| Formula | Case | Theory | Remark | Piezoelectric tensor element e33 [C/m²] | Piezoelectric tensor element e31 [C/m²] | Piezoelectric tensor element e15 [C/m²] | Substrate-clamped piezoelectric coefficient (e31,f) [C/m²] |
|---|---|---|---|---|---|---|---|
| wurtzite Al0.67Sc0.33N doped with 12.5% Lu on the cation sites | zero external stress, random alloy modelled by one Al26Sc16Lu6N48 SQS, no domain walls | PBEsol | not checked against measurements | 3.22 | -0.85 | -0.19 | -3.71 |